Computed values

| Crystal | Space group | Method | Result |
|---|---|---|---|
| ErRuGa3 | Pm-3m | r²SCAN | zz component of the Ru electric-field-gradient tensor in its principal axis system 2.91 ×10²¹ V/m²; ruthenium electric field gradient (EFG) asymmetry parameter 0.00; magnitude of CQ(Ru) 32.4 MHz; Ru NQR frequency ν_NQR (highest line) 9.71 MHz |
| InZnPdBa | R3m | r²SCAN | zz component of the In electric-field-gradient tensor in its principal axis system -1.21 ×10²¹ V/m²; indium electric field gradient (EFG) asymmetry parameter 0.00; magnitude of CQ(In) 22.6 MHz; In NQR frequency ν_NQR (highest line) 3.76 MHz |
| HfSc4N4 | R-3m | r²SCAN | zz component of the Hf electric-field-gradient tensor in its principal axis system 1.23 ×10²¹ V/m²; hafnium electric field gradient (EFG) asymmetry parameter 0.00; magnitude of CQ(Hf) 100 MHz; Hf NQR frequency ν_NQR (highest line) 21.5 MHz |
| AlGaSrBa | Amm2 | r²SCAN | zz component of the Al electric-field-gradient tensor in its principal axis system -1.35 ×10²¹ V/m²; aluminum electric field gradient (EFG) asymmetry parameter 0.19; magnitude of CQ(Al) 4.77 MHz; Al NQR frequency ν_NQR (highest line) 1.42 MHz |